We ran r2SCAN on Nb7Mo (100) [P4/mmm] (a half-occupied layer of Nb termination above Nb3Mo) and found that its surface formation energy is 2.69 J m⁻².

When B2 LiHg (111) (a half-occupied layer of Hg termination above Li) is calculated with r2SCAN, the surface formation energy is 0.66 J m⁻².

We ran r2SCAN on the (13-1) surface of Ag2Mg2SeO6 [C2/m] (ending in O over 2 O) and found that its surface formation energy is 0.79 J m⁻².

When the (110) surface of MnTiF6 [Fm-3m] (ending in 2 F over MnTiF2) is calculated with r2SCAN+U, the surface formation energy is 0.57 J m⁻².